Computed values

## rhombohedral Al8La3Ca (R3m)
r2SCAN meta-GGA results
electrons per atom (filled shells, La 5d): 2.4
band centre from the Fermi level (filled shells, La 5d): -2.07 eV
electrons per atom (filled shells, La 4f): 0.2
band centre from the Fermi level (filled shells, La 4f): -1.36 eV
electrons per atom (filled shells, Al 3p): 2.2
band centre from the Fermi level (filled shells, Al 3p): -2.80 eV

## Y5Cu2Au3Al15 (I4mm)
r2SCAN meta-GGA results
electrons per atom (filled shells, Al 3p): 2.3
band centre from the Fermi level (filled shells, Al 3p): -3.42 eV

## monoclinic C20H28MgNa2O26 (C2/m)
r2SCAN+rVV10 results
electrons per atom (filled shells, H 1s): 0.4
band centre from the valence band top (filled shells, H 1s): -6.48 eV
electrons per atom (filled shells, C 2p): 2.4
band centre from the valence band top (filled shells, C 2p): -4.94 eV
electrons per atom (filled shells, O 2p): 4.8
band centre from the valence band top (filled shells, O 2p): -3.19 eV

## tetragonal Zn2Pd9Sc (P4/mmm)
r2SCAN meta-GGA results
electrons per atom (filled shells, Sc 3d): 1.7
band centre from the Fermi level (filled shells, Sc 3d): -2.60 eV
electrons per atom (filled shells, Pd 4d): 9.4
band centre from the Fermi level (filled shells, Pd 4d): -2.64 eV
electrons per atom (filled shells, Zn 3d): 10
band centre from the Fermi level (filled shells, Zn 3d): -6.92 eV

## hexagonal GaZnMo4C2 (P-6m2)
r2SCAN meta-GGA results
electrons per atom (filled shells, Mo 4d): 5.2
band centre from the Fermi level (filled shells, Mo 4d): -3.41 eV
electrons per atom (filled shells, Zn 3d): 9.9
band centre from the Fermi level (filled shells, Zn 3d): -7.06 eV
electrons per atom (filled shells, Ga 4s): 1.1
band centre from the Fermi level (filled shells, Ga 4s): -7.02 eV

## La2CuAu3Ga4 (P-4m2)
r2SCAN meta-GGA results
electrons per atom (filled shells, La 5d): 2.1
band centre from the Fermi level (filled shells, La 5d): -2.42 eV
electrons per atom (filled shells, La 4f): 0.2
band centre from the Fermi level (filled shells, La 4f): -1.88 eV
electrons per atom (filled shells, Cu 3d): 9.7
band centre from the Fermi level (filled shells, Cu 3d): -2.93 eV

## tetragonal AlNi14Mo (P4/mmm)
r2SCAN meta-GGA results
electrons per atom (filled shells, Mo 4d): 5.4
band centre from the Fermi level (filled shells, Mo 4d): -3.59 eV
electrons per atom (filled shells, Ni 3d): 8.8
band centre from the Fermi level (filled shells, Ni 3d): -2.25 eV
electrons per atom (filled shells, Al 3p): 2.6
band centre from the Fermi level (filled shells, Al 3p): -4.44 eV

## orthorhombic La3Ge4 (Cmcm)
r2SCAN meta-GGA results
electrons per atom (filled shells, Ge 4p): 2.7
band centre from the Fermi level (filled shells, Ge 4p): -2.06 eV

## Ag2ZnGa2 (Cmc21)
r2SCAN meta-GGA results
electrons per atom (filled shells, Ag 4d): 9.8
band centre from the Fermi level (filled shells, Ag 4d): -5.42 eV
electrons per atom (filled shells, Zn 3d): 10
band centre from the Fermi level (filled shells, Zn 3d): -7.85 eV
electrons per atom (filled shells, Ga 4s): 1.3
band centre from the Fermi level (filled shells, Ga 4s): -6.63 eV

## monoclinic CrAgO4 (P2_1/c)
r2SCAN+rVV10 results
electrons per atom (filled shells, Ag 4d): 9.3
band centre from the valence band top (filled shells, Ag 4d): -2.81 eV
electrons per atom (filled shells, Cr 3d): 3.9
band centre from the valence band top (filled shells, Cr 3d): -4.16 eV
electrons per atom (filled shells, O 2p): 4.7
band centre from the valence band top (filled shells, O 2p): -3.00 eV

## tetragonal Zr8Mg (I4/mmm)
r2SCAN meta-GGA results
electrons per atom (filled shells, Zr 4d): 3.2
band centre from the Fermi level (filled shells, Zr 4d): -1.34 eV

## triclinic C13H9N2O3ReS (P-1)
r2SCAN+rVV10 results
electrons per atom (filled shells, C 2p): 2.5
band centre from the valence band top (filled shells, C 2p): -5.79 eV
electrons per atom (filled shells, O 2p): 4.5
band centre from the valence band top (filled shells, O 2p): -6.31 eV
electrons per atom (filled shells, S 3p): 4.7
band centre from the valence band top (filled shells, S 3p): -1.83 eV

## tetragonal NiLaPN (P4/nmm)
r2SCAN meta-GGA results
electrons per atom (filled shells, La 5d): 1.8
band centre from the Fermi level (filled shells, La 5d): -3.51 eV
electrons per atom (filled shells, La 4f): 0.2
band centre from the Fermi level (filled shells, La 4f): -2.51 eV
electrons per atom (filled shells, Ni 3d): 8.9
band centre from the Fermi level (filled shells, Ni 3d): -2.53 eV

## rhombohedral GaCuPdLa (R3m)
r2SCAN meta-GGA results
electrons per atom (filled shells, Cu 3d): 9.7
band centre from the Fermi level (filled shells, Cu 3d): -3.30 eV
electrons per atom (filled shells, Ga 4s): 1.2
band centre from the Fermi level (filled shells, Ga 4s): -6.86 eV
electrons per atom (filled shells, Ga 4p): 2.4
band centre from the Fermi level (filled shells, Ga 4p): -2.60 eV

## monoclinic PuCeSr2O6 (P2_1/c)
r2SCAN+U results
electrons per atom (filled shells, Ce 5d): 1.5
band centre from the valence band top (filled shells, Ce 5d): -3.35 eV
electrons per atom (filled shells, Ce 4f): 0.9
band centre from the valence band top (filled shells, Ce 4f): -2.00 eV
electrons per atom (filled shells, Pu 6d): 1.5
band centre from the valence band top (filled shells, Pu 6d): -3.35 eV

## LaIr4Sn6 (I-42m)
r2SCAN meta-GGA results
electrons per atom (filled shells, Sn 5s): 1.4
band centre from the Fermi level (filled shells, Sn 5s): -8.39 eV
electrons per atom (filled shells, Sn 5p): 2.6
band centre from the Fermi level (filled shells, Sn 5p): -4.03 eV

## monoclinic LiMoO6P (P2_1/c)
r2SCAN meta-GGA results
electrons per atom (filled shells, Mo 4d): 3.4
band centre from the valence band top (filled shells, Mo 4d): -4.11 eV
electrons per atom (filled shells, P 3p): 1.0
band centre from the valence band top (filled shells, P 3p): -5.12 eV
electrons per atom (filled shells, O 2p): 4.9
band centre from the valence band top (filled shells, O 2p): -2.61 eV

## La2MnAlS6 (P21/c)
r2SCAN meta-GGA results
electrons per atom (filled shells, S 3p): 4.7
band centre from the valence band top (filled shells, S 3p): -2.27 eV

## rhombohedral W5Nb2 (R-3m)
r2SCAN meta-GGA results
electrons per atom (filled shells, Nb 4d): 4.3
band centre from the Fermi level (filled shells, Nb 4d): -2.45 eV
electrons per atom (filled shells, W 5d): 4.9
band centre from the Fermi level (filled shells, W 5d): -2.58 eV

## monoclinic AuAg4Ba7 (Cm)
r2SCAN meta-GGA results
electrons per atom (filled shells, Ba 5p): 6.0
band centre from the Fermi level (filled shells, Ba 5p): -14.58 eV
electrons per atom (filled shells, Ag 4d): 9.9
band centre from the Fermi level (filled shells, Ag 4d): -5.02 eV
electrons per atom (filled shells, Au 5d): 9.8
band centre from the Fermi level (filled shells, Au 5d): -4.84 eV

## monoclinic GaAu8Mn2 (C2/m)
r2SCAN meta-GGA results
electrons per atom (filled shells, Ga 4p): 2.4
band centre from the Fermi level (filled shells, Ga 4p): -4.32 eV

## monoclinic GdSCl (P2_1/c)
r2SCAN+rVV10 results
electrons per atom (filled shells, Gd 5d): 1.7
electrons per atom (filled shells, Gd 4f): 7.1
band centre from the valence band top (filled shells, Gd 4f): -4.15 eV
electrons per atom (filled shells, S 3p): 4.7
band centre from the valence band top (filled shells, S 3p): -1.56 eV
electrons per atom (filled shells, Cl 3p): 5.4

## tetragonal ZnAu2Cu (P4/mmm)
r2SCAN meta-GGA results
electrons per atom (filled shells, Cu 3d): 9.8
band centre from the Fermi level (filled shells, Cu 3d): -2.68 eV
electrons per atom (filled shells, Au 5d): 9.8
band centre from the Fermi level (filled shells, Au 5d): -5.05 eV
electrons per atom (filled shells, Zn 3d): 10
band centre from the Fermi level (filled shells, Zn 3d): -7.84 eV

## orthorhombic Mo3Ta (Cmmm)
r2SCAN meta-GGA results
electrons per atom (filled shells, Ta 5d): 3.9
band centre from the Fermi level (filled shells, Ta 5d): -2.42 eV
electrons per atom (filled shells, Mo 4d): 5.2
band centre from the Fermi level (filled shells, Mo 4d): -2.55 eV